r2SCAN gives $\mathrm{Pt_{Ni}}$ (11-fold site) in MnNi$_{5}$P [P4/mmm, tetragonal] (1 in 20) a density of states within about 0.4 eV of the Fermi level of 0.627 states/eV per atom, a spin polarisation near the Fermi level of 3.49 %, a net spin moment of the cell of 18.23 μB and a largest spin moment on one atom of 3.810 μB.
PBEsol gives neutral $\mathrm{W_{Se}}$ (site 2 of 3) in S$_{5}$Se$_{3}$Sn$_{3}$W [Cm, monoclinic] (24-atom cell) a density of states within about 0.4 eV of the Fermi level of 0.492 states/eV per atom.
HSE06 gives $\mathrm{Ag_{Mg}}$ in Au$_{3}$Mg$_{2}$Sc$_{2}$Zn [P-4m2, tetragonal] (1 in 8) a density of states within about 0.4 eV of the Fermi level of 0.412 states/eV per atom.
HSE06 predicts that neutral $\mathrm{V_{Cu}}$ in Cu$_{2}$ScSi [Cmcm, orthorhombic] (32-atom cell) has a density of states within about 0.4 eV of the Fermi level of 0.339 states/eV per atom.
rev-vdW-DF2 predicts that neutral $\mathrm{V_{Ga}}$ (12-fold site) in CaGa$_{11}$Pd [P-1, triclinic] (26-atom cell) has a density of states within about 0.4 eV of the Fermi level of 0.359 states/eV per atom.
HSE06 predicts that MoNbRhTa [F-43m, cubic] has a density of states within about 0.4 eV of the Fermi level of 0.732 states/eV per atom.
HSE12s gives Ca$_{3}$Ge$_{4}$Pt$_{2}$Rh$_{2}$ [Immm, orthorhombic] a density of states within about 0.4 eV of the Fermi level of 0.321 states/eV per atom.
HSE06 predicts that neutral $\mathrm{V_{Rh}}$ in Ga$_{5}$RhSc [P4/mmm, tetragonal] (28-atom cell) has a density of states within about 0.4 eV of the Fermi level of 0.281 states/eV per atom.
mBEEF gives ordered TiTa$_{0.5}$Nb$_{0.5}$Al$_{5}$Hg [P4mm, tetragonal] (middle pair) a density of states within about 0.4 eV of the Fermi level of 0.526 states/eV per atom.
v2-sregTM gives neutral $\mathrm{Rh_{Mg}}$ (site 1 of 2) in FeGeMg$_{2}$Rh$_{4}$ [P4/mmm, tetragonal] (32-atom cell) a density of states within about 0.4 eV of the Fermi level of 0.402 states/eV per atom, a spin polarisation near the Fermi level of -8.41 %, a net spin moment of the cell of 17.59 μB and a largest spin moment on one atom of 3.321 μB.
rVV10 predicts that neutral $\mathrm{V_{Pt}}$ (site 2 of 3) in Pt$_{3}$Se$_{8}$Sn [P2/m, monoclinic] (24-atom cell) has a density of states within about 0.4 eV of the Fermi level of 0.386 states/eV per atom.
SCAN+rVV10 gives $\mathrm{Sn_{In}}$ in BiGe$_{2}$InTe$_{5}$ [P3m1, trigonal] (1 in 4) a density of states within about 0.4 eV of the Fermi level of 0.258 states/eV per atom.